DFT results

rev-vdW-DF2 run on CH2N* → HCN* + H* on the Mo/Si-terminated (110) surface of tetragonal MoSi2 (remark: this method missed its lab check) finished: barrier height from the adsorbed reactant to the transition state = 1.03 eV
rev-vdW-DF2 run on surface reaction SiCl3CH3_ads → CH3_ads + SiCl3_ads over Cu(111) (remark: this method missed its lab check; a lower path, on which other bonds change too, may exist; only an estimate, as no saddle converged; further bonds break past the saddle) finished: barrier height from the adsorbed reactant to the transition state = 1.49 eV, E_TS − E(gas-phase reactant) = 1.08 eV